Simulation summary

When a Mo atom occupying a Nb lattice site (MoNb) in monoclinic tantalum niobium carbide (TaNbC2) (C2/m) (doped with 12.5% molybdenum) is calculated with DFT (r2SCAN), the average DOS within approximately ±0.4 eV of the Fermi level is 0.320 states/eV per atom.
We ran DFT (PBEsol) on a neutral Al-on-Sc antisite in ScAl3N4 (Pm-3m) (32-atom cell) and found that its mean radial shift ⟨Δr⟩ of the defect's first neighbours (negative if inward) is -0.078 angstrom and its maximum atomic displacement in the host lattice is 0.078 angstrom.
We ran DFT (PBEsol) on Tl substituting for Cd in MgCdSn2O6 (R3) (1 in 4) and found that its a is 5.421 angstrom, its unit-cell parameter c is 14.47 angstrom, its average nearest-neighbor distance at the 6-coordinate dopant site is 2.394 angstrom and its change in cell volume per atom is 1.211 %.
We ran HSE06@PBE on a neutral Ta-on-Nb antisite in TaNbO5 (Pmm2) (28-atom cell) and found that its calculated largest energy gap near the Fermi level is 4.038 eV and its calculated energy separation between the highest filled and lowest empty states is 4.038 eV.